Computed values

compound & symmetry & case & theory & remark & result & expt. \\
\hline
WLi2O4-IV(100) & C2/c, No. 15 & 9.8 Å thick & HSE06 hybrid DFT & - & calculated E_gap 5.29 eV & bulk WLi2O4 (R-3): optical gap 3.5 eV (indirect allowed Tauc fit, UV-Vis Kubelka-Munk Tauc plot) \\
CdCu2SiTe4 & Fmm2, No. 42 & - & HSEsol & - & calculated E_gap 1.25 eV & - \\
NiMnSe2 & P-3m1, No. 164 & neutral Se-on-Ni antisite defect, 36-atom supercell, elemental reference states & r2SCAN+rVV10 & doubtful: it includes the strain energy of another functional's geometry & defect formation enthalpy ΔHf 2.29 eV & - \\
AlRu6Ti5 & Immm, No. 71 & - & DFT (PBEsol) & without LO-TO splitting & highest Γ-point phonon frequency 345 cm-1 & - \\